Simulation summary

a free-standing (011) film of 7 cation layers cut from polar orthorhombic (Pca21) HfO2, polar axis c, bare / r2SCAN+rVV10 (remark: not checked against measurements) / energy of the crystal that it was cut from relative to the bulk monoclinic (P21/c) phase: 44.8 meV per cation
single Ni-for-Co substitution 3.0 Å under the mixed Co–Si termination of CoSi(100) / RPBE on rescaled rev-vdW-DF2 geometries (remark: the same calculation in rev-vdW-DF2 missed its lab check on pure metals) / segregation energy (from the like site 4.3 Å deep, negative if this site is favored): -0.03 eV
the reaction C2H5* → C2H4* + H* on Ru(10-15) / rev-vdW-DF2 (remark: this method missed its lab check) / activation barrier from the adsorbed reactant: 0.10 eV
elementary step POF₃* + * → PF₃* + O* on Ir(111) / optB88-vdW//rev-vdW-DF2 (remark: the same calculation in rev-vdW-DF2 missed its lab check) / activation barrier from the adsorbed reactant: 0.02 eV / energy of the transition state relative to the gas-phase reactant: -0.41 eV